Simulation summary

With r2SCAN meta-GGA, we obtain for the (11-3) face of double perovskite TaInSr2O6 a surface energy of 1.4 J/m².
With r2SCAN+U, scaled to measurement, we obtain for hexagonal RbMgF3 (P63/mmc) an energy of Mn²⁺'s emission from r2SCAN+U of 2.13 eV.
Calculations on the (211) face of AlCa3O (Pm-3m) with r2SCAN meta-GGA yield a surface energy of 0.9 J/m².
With r2SCAN+rVV10, we obtain for the (010) face of CdLiAsO4 (Cmcm) (remark: about 1.7 eV less on a face of like energy) a semilocal electron affinity of 5.44 eV and a semilocal ionisation energy of 8.22 eV.